First-principles data

Calculations on Ni at an interstitial site in 4H-silicon carbide (in its lowest form at each charge) with DD-r2SCAN (remark: not checked against measurements) yield a relaxation volume of the defect with charge +2, electron chemical potential at the VBM of 7.5 Å³, a relaxation volume for q = +2, E_F at the CBM of 8.5 Å³, a slope of defect formation energy vs. (001) biaxial tensile strain, charge state +2, Fermi level at VBM of -303 meV/% and a formation energy strain slope, uniaxial tension ∥ [100], q = +2, E_F − E_VBM = 0 of -121 meV/%.

With r2SCAN, we obtain for Nb at an interstitial site in c-silicon (in its lowest form at each charge) a relaxation volume of the defect with charge +2, electron chemical potential at the VBM of 12.2 Å³, a relaxation volume for q = +2, E_F at the CBM of 6.6 Å³, a slope of defect formation energy vs. (001) biaxial tensile strain, charge state +2, Fermi level at VBM of -94 meV/% and a formation energy strain slope, uniaxial tension ∥ [110], q = +2, E_F − E_VBM = 0 of -44 meV/%.

With PBEsol, we obtain for interstitial S in HfO2 [Pca21] (in the lowest form on its migration path) (remark: a rival form or path lies close; not checked against measurements) a relaxation volume of the defect with charge -2, electron chemical potential at the VBM of 17.9 Å³ and a relaxation volume for q = -2, E_F at the CBM of 14.2 Å³.

With r2SCAN, we obtain for a vacancy on the Ga sublattice complexed with Zr on the Ga site in wurtzite gallium nitride (in the lowest form on its migration path) (remark: a rival form or path lies close; not checked against measurements) a relaxation volume of the defect with charge -2, electron chemical potential at the VBM of 7.6 Å³ and a relaxation volume for q = -2, E_F at the CBM of -3.8 Å³.

Calculations on interstitial F in CoSi2 [Fm-3m] with r2SCAN yield a relaxation volume in a 192-site supercell of 14.7 Å³, a minimum interatomic distance between the defect atom and Si of 1.79 angstrom and a Bader charge of the F defect atom of -0.97 e.

With DD-r2SCAN, we obtain for O at an interstitial site complexed with P on the Si site in β-silicon nitride [P63/m, No. 176] (in its lowest form at each charge) (remark: not checked against measurements) a relaxation volume of the defect with charge -1, electron chemical potential at the VBM of 2.1 Å³, a relaxation volume for q = -1, E_F at the CBM of -0.2 Å³, a slope of defect formation energy vs. (001) biaxial tensile strain, charge state -1, Fermi level at VBM of -179 meV/%, a strain derivative of the defect formation energy for uniaxial stress along [100] (tensile strain positive), charge state -1, E_F at the VBM, minimum over defect orientations of -68 meV/% and an upper limit over orientations of the formation energy vs. tensile strain slope, uniaxial stress along [100], charge -1, Fermi energy at the valence band edge of -25 meV/%.

With PBEsol, we obtain for a substitutional Ni dopant in bcc tantalum (remark: this method missed its lab check) a defect relaxation volume of -6.9 Å³, a strain derivative of the formation energy under tensile biaxial strain in the (110) plane of 86 meV/% and a dE_f/dε (uniaxial stress ∥ [100], tensile ε > 0) of 24 meV/%.

Calculations on C on Al's site next to interstitial O in α-Al2O3 [R-3c] (in its lowest form at each charge) with HSE06 (remark: not checked against measurements) yield a relaxation volume of the defect with charge -1, electron chemical potential at the VBM of 15.0 Å³, a relaxation volume for q = -1, E_F at the CBM of 6.8 Å³, a slope of defect formation energy vs. (001) biaxial tensile strain, charge state -1, Fermi level at VBM of -587 meV/%, a strain derivative of the defect formation energy for uniaxial stress along [100] (tensile strain positive), charge state -1, E_F at the VBM, minimum over defect orientations of -250 meV/% and an upper limit over orientations of the formation energy vs. tensile strain slope, uniaxial stress along [100], charge -1, Fermi energy at the valence band edge of -144 meV/%.

With r2SCAN, we obtain for S on N's site in wurtzite AlN [P63mc] (in its lowest form at each charge) (remark: not checked against measurements) a relaxation volume of the defect with charge 0 of 14.7 Å³, a dE_f/dε for biaxial strain in the (001) plane, tension positive, q = 0 of -246 meV/%, a strain derivative of the defect formation energy for uniaxial stress along [100] (tensile strain positive), charge state 0, minimum over defect orientations of -92 meV/% and a dE_f/dε for uniaxial stress ∥ [100] (ε > 0 in tension, q = 0, max. over orientations) of -79 meV/%.